Calculated properties

We ran r2SCAN molecular dynamics on the recoil ejection of OH from the surface of (0001) surface of α-quartz SiO2, originally bare and siloxane-terminated, then dosed with 3.5 HCl per nm² (6.983 eV center-of-mass recoil of OH along the outward normal, with its O atom 0.72 Å below the highest atom and 1 O-Si bond to the substrate, cell area 1.44 nm², T = 0 K, one trajectory) and found that its z(6.38 fs) − z(0) for OH is 0.53 Å, its z(14.39 fs) − z(0) for OH is 1.05 Å, its z(24.89 fs) − z(0) for OH is 1.52 Å, its z(41.39 fs) − z(0) for OH is 2.03 Å and its z(62.39 fs) − z(0) for OH is 2.51 Å. We ran r2SCAN on HSE06 geometries on Cl on O's site next to Nb on Zr's site in monoclinic ZrO2 (P21/c) (charge 0, spin 1, on the O site with 3 Zr at a mean 2.09 Å, about C1 symmetry, nucleus: O with 2 Zr at 2.04 to 2.08 Å and 1 Nb at 2.16 Å, 2.16 Å from the atom with the most spin) (remark: in a test radical the isotropic part was over 25% off the all-electron value) and found that its Fermi contact hyperfine coupling a_iso of ¹⁷O is -0.51 MHz and its ¹⁷O anisotropic HFCC A_aniso (A∥ = A_iso + 2A_aniso) is -1.27 MHz.